Calculated properties

Within GGA-PBE, the (110) surface of CoFe (Pm-3m) (5.9 Å film) is found to have a N(E) within ~0.2 eV of EF of 0.707 states/eV per atom, a spin polarization P close to the Fermi level of -60.30 % and a highest spin moment of any atom of 2.843 μ_B.
Within LDA (VWN), the (110) facet of β-tin (8.4-Å-thick slab) (remark: doubtful) is found to have a N(E) within ~0.2 eV of EF of 0.666 states/eV per atom.
Within r²SCAN, a free-standing 2D crystal of niobium dioxide (P6₃/mmc, #194) (1 monolayer) is found to have a N(E) within ~0.2 eV of EF of 0.750 states/eV per atom.
The (010) facet of TiMoSi₂ (titanium molybdenum silicide) (P2₁/m, #11) (8.0-Å-thick slab) was studied in GGA-PBE, where its N(E) within ~0.2 eV of EF equals 0.810 states/eV per atom.
The (001) facet of MoCrSi₂ (molybdenum chromium silicide) (P2₁, #4) (9.4-Å-thick slab) was studied in r²SCAN, where its N(E) within ~0.2 eV of EF equals 0.663 states/eV per atom.
The (101̄0) facet of NiAs-type nickel bismuthide (P6₃/mmc, #194) (3.6-Å-thick slab) was studied in GGA-PBEsol, where its N(E) within ~0.2 eV of EF equals 1.317 states/eV per atom.
Within GGA-PBEsol, the (110) surface of CoCu2Ti (P4mm) (4.3 Å film) is found to have a N(E) within ~0.2 eV of EF of 0.629 states/eV per atom.
Within GGA-PBE, the (110) surface of SrAg2 (Imma) (6.2 Å film) is found to have a N(E) within ~0.2 eV of EF of 0.412 states/eV per atom.